Calculated properties

We ran r2SCAN on (100) cleavage of cubic Pb (metallic lead) in Fm-3m, no. 225 (remark: this method missed its lab check; leaves out plastic flow and lattice trapping) and found that its lowest mode-I Griffith critical stress intensity K_G among all crack-front directions is 0.15 MPa m^0.5 and its mode I critical stress intensity factor from the Griffith criterion, maximized over crack-front directions is 0.161 MPa m^0.5.
We ran r2SCAN on cleavage on the (10-10) plane of AuSn in P63/mmc (NiAs-type structure) (remark: this method missed its lab check; leaves out plastic flow and lattice trapping) and found that its lowest mode-I Griffith critical stress intensity K_G among all crack-front directions is 0.259 MPa m^0.5 and its mode I critical stress intensity factor from the Griffith criterion, maximized over crack-front directions is 0.321 MPa m^0.5.